{"compound": "Cd₅S₂Se₂Te", "space_group": "R3m", "method": "PET-OMat-S+D3(BJ) (machine-learned potential)", "heat of formation [eV atom⁻¹]": -0.54}
{"compound": "niobium cobalt nickel silicide (NbCoNiSi₂)", "space_group": "I4̄m2", "method": "DFT (LDA)", "remark": "doubtful: it includes the strain energy of another functional's geometry", "heat of formation [eV atom⁻¹]": -0.64}
{"compound": "NbWAsP", "space_group": "Imm2", "method": "DFT (r2SCAN)", "heat of formation [eV atom⁻¹]": -0.56}
{"compound": "AlIn6GaN8", "space_group": "P3m1", "method": "PET-OMAD-S (machine-learned potential)", "bulk modulus B0 [GPa]": 140}
{"compound": "YCuSnS3", "space_group": "P21/m", "method": "DFT (PBEsol)", "remark": "without LO-TO splitting", "highest optical phonon frequency at Γ [cm^-1]": 302}
{"compound": "CaYCuAg", "space_group": "F-43m", "method": "hybrid DFT (HSE06)", "C44 [GPa]": 25.19, "isotropic Poisson ratio (VRH)": 0.297, "vL (polycrystal) [km/s]": 3.959, "transverse sound velocity vt of the polycrystalline aggregate [km/s]": 2.125, "elastic-constant Debye temperature TD [K]": 247.1}
{"compound": "sodium molybdenum thallium fluoride (NaMoTl₂F₆)", "space_group": "Fm3̄m", "system": "(111)-plane biaxial strain: +2%", "method": "r²SCAN+rVV10", "max. atomic spin moment ms [Bohr magnetons]": 1.959, "elastic strain energy [meV per atom]": 2.662, "average in-plane normal stress (+ tensile, − compressive) [GPa]": 1.348}
{"compound": "SrLaAsS", "space_group": "R3m", "method": "SevenNet-0 (machine-learned potential)", "average volume per atom [Å³/atom]": 29.2}